Simulation summary

formula & system & theory & remark & Si···Si separation between the attacked centre and the departing atom [Å] & Si···Br separation of the attacked centre and the guest molecule's Br [Å] & Br(molecule)–H(transferred) distance [Å] & separation between the departing silicon and the hydrogen being transferred [Å] \\
\hline
a-SiO_x with x = 1.75 (simulation cell: Si40O70) & reaction Si-Si + HBr → Si-Br + H-Si of one molecule with one Si-Si bond, reactants, molecule in place by a typical 2.32 Å Si–Si bond, attacked Si bonded to 3 O and 1 Si, the Si that leaves bonded to 2 O and 2 Si at 106°, 106° and 117° to the bond & r2SCAN+rVV10 & the glass is a bond-switching model & 2.33 & 3.29 & 1.43 & 4.51 \\